When the reaction O-H* + Ru(EtCp)(dmpd) → O-Ru(EtCp)* + Hdmpd (Ru(EtCp)(dmpd) = (2,4-dimethylpentadienyl)(ethylcyclopentadienyl)ruthenium) on amorphous MoO3 with 4.1 OH/nm² (model of the native oxide on Mo) (1.46 nm² surface unit cell) is calculated with r²SCAN+rVV10 (remark: this method missed its lab check on barriers; an electron probably moves on adsorption; from a constrained structure, not a true saddle; its electronic state is in doubt; one patch of a glass that a learned potential made; the adsorbed molecule is an ion), the Ea from the adsorbed state is 1.21 eV.
When the reaction Ru(EtCp)2 → C14H17Ru* + H* (by C-H scission, on the surface's metal atoms; Ru(EtCp)2 = bis(ethylcyclopentadienyl)ruthenium) at a full inhibitor layer of 1-octanethiol (bound by OctSH → C8H17S* + ½ H2; 5.6 per nm²), less one molecule per cell, on clean (100) surface of TiN (1.78 nm² surface unit cell) is calculated with r²SCAN+rVV10 (remark: not checked against measurements; from a constrained structure, not a true saddle; the reference layer relaxed to a lower form), the transition-state energy referenced to the reactants at infinite separation is 2.47 eV, the Ea from the adsorbed state is 3.04 eV and the ΔETS = ETS(with inhibitor) − ETS(without inhibitor), best site on each surface is 2.14 eV.
When bis(tert-butylimido)bis(dimethylamido)molybdenum adsorbed on Si(100)-(2×1), with one H on each dimer atom (2.36 nm² cell, gas at 10 Pa) is calculated with transition-state theory on rev-vdW-DF2//r²SCAN+rVV10 (remark: not checked against measurements), the log10(equilibrium coverage) of the molecularly adsorbed species at 250 °C, as a fraction of sites and with reactions neglected is -10.3.
We ran rev-vdW-DF2//r²SCAN+rVV10 on the reaction HfCp(NMe2)3 → C11H22HfN3* + H* (by C-H scission; HfCp(NMe2)3 = (cyclopentadienyl)tris(dimethylamido)hafnium) at a full inhibitor layer of aniline (bound by aniline → C6H6N* + ½ H2; 2.7 per nm²), less one molecule per cell, on pristine W(110) (1.48 nm² surface unit cell) (remark: not checked against measurements) and found that its reaction energy before product desorption, relative to the separated reactants is -1.78 eV.
We ran transition-state theory on rev-vdW-DF2//r²SCAN+rVV10 on the reaction [C4H9S]* + Si(OH)(OtBu)3 → OH* + [C4H9S]Si(OtBu)3 (Si(OH)(OtBu)3 = tris(tert-butoxy)(hydroxy)silane) at a full inhibitor layer of butanethiol (bound by BuSH → C4H9S* + ½ H2; 5.7 per nm²), less one molecule per cell, on pristine Ru(0001) (1.57 nm² slab cell, gas phase at 10 Pa) (remark: not checked against measurements; a surface atom is drawn up, over an unknown barrier; an inhibitor lifts off the surface, over an unknown barrier; from a constrained structure, not a true saddle; with estimated vibrations) and found that its log10 of the forward rate constant from the adsorbed state (s⁻¹) at 250 °C is -57.2.
We ran optB88-vdW//r²SCAN+rVV10 on MoO2Cl2 adsorbed on a full inhibitor layer of trimethoxy(phenyl)silane (bound by SiPh(OMe)3 + H* → SiC8H11O2* + CH4O; 1.8 per nm²), less one molecule per cell, on amorphous Al2O3 film surface with an areal OH density of 7.2/nm² (1.11 nm² surface unit cell) (remark: not checked against measurements; includes a rearrangement of the surface; one patch of a glass that a learned potential made; the slab has a lower form) and found that its non-dissociative adsorption energy (negative if bound) is -1.37 eV.
We ran transition-state theory on rev-vdW-DF2//r²SCAN+rVV10 on the reaction MoCl5 → MoCl4* + Cl* at a full inhibitor layer of acetylacetone (enol) (bound by Hacac + OH* → C5H7O2* + H2O; 3.3 per nm²) on amorphous HfO2 film surface with an areal OH density of 6.7/nm² (1.19 nm² slab cell, gas phase at 10 Pa) (remark: not checked against measurements; an electron may have moved between the precursor and the surface; from a constrained structure, not a true saddle; one patch of a glass that a learned potential made; the adsorbed precursor is ionized, so this holds only at about one per cell; the top may be a constrained point on the way into the layer; the top of the way in, as none of the reaction's own was located; with estimated vibrations) and found that its log10 of the forward rate constant from the adsorbed state (s⁻¹) at 400 °C is -7.0.
We ran transition-state theory on r²SCAN+rVV10 on the reaction C2F3O2* + H2 → CF3COOH + H* at a full inhibitor layer of CF3COOH (bound by CF3COOH + OH* → C2O2F3* + H2O; 3.4 per nm²) on amorphous SiO2 film surface with an areal OH density of 4.1/nm² (1.45 nm² slab cell, gas phase at 10 Pa) (remark: this method missed its lab check on layers' densities and losses; one patch of a glass that a learned potential made; the loss may only thin the layer; the slab has a lower form) and found that its log₁₀ of the net reaction rate per surface site (s⁻¹) at 150 °C, side reactions ignored is -20.0, its log₁₀ of the net reaction rate per surface site (s⁻¹) at 250 °C, side reactions ignored is -15.8, its log₁₀ of the net reaction rate per surface site (s⁻¹) at 350 °C, side reactions ignored is -13.0 and its log₁₀ of the net reaction rate per surface site (s⁻¹) at 450 °C, side reactions ignored is -10.9.
We ran transition-state theory on r²SCAN+rVV10 on (benzene)(1,3-cyclohexadiene)ruthenium adsorbed on a full inhibitor layer of aniline (bound by aniline → C6H6N* + ½ H2; 5.4 per nm²) on pristine Cu(111) (1.48 nm² slab cell, gas phase at 10 Pa) (remark: not checked against measurements; with estimated vibrations) and found that its log10(equilibrium coverage) of the molecularly adsorbed species at 250 °C, as a fraction of sites and with reactions neglected is -10.2.
We ran rev-vdW-DF2//r²SCAN+rVV10 on the reaction AlMe3 → AlMe2* + Me* (AlMe3 = trimethylaluminium) on disordered RuO2 layer on Ru(0001), with 3.8 OH per nm² (a model of ruthenium's native oxide) (1.57 nm² cell) (remark: not checked against measurements; its electronic state is in doubt; one patch of a glass that a learned potential made) and found that its reaction energy before product desorption, relative to the separated reactants is -2.11 eV.
When H2O adsorbed on a full inhibitor layer of butanoic acid (bound by nPrCOOH + NH2* → C4H7O2* + NH3; 4.3 per nm²) on a-Si3N4 with 4.3 NH2/nm² and 4.3 NH/nm² (1.16 nm² slab cell, gas phase at 10 Pa) is calculated with transition-state theory on rev-vdW-DF2//r²SCAN+rVV10 (remark: r2SCAN+rVV10 missed its lab check on layers' densities and losses; one patch of a glass that a learned potential made; the slab has a lower form), the log10(equilibrium coverage) of the molecularly adsorbed species at 250 °C, as a fraction of sites and with reactions neglected is -6.4.
We ran transition-state theory on optB88-vdW//r²SCAN+rVV10 on the reaction MoF6 → MoF4* + F* + F* at a full inhibitor layer of trimethoxy(propyl)silane (bound by Si(nPr)(OMe)3 → SiC5H13O2* + CH2O* + ½ H2; 2.0 per nm²), less one molecule per cell, on bare Mo(110) (1.54 nm² cell, gas at 10 Pa) (remark: not checked against measurements; an upper limit; with estimated vibrations) and found that its decadic logarithm of the reaction probability per incident molecule at 400 °C is 0.0.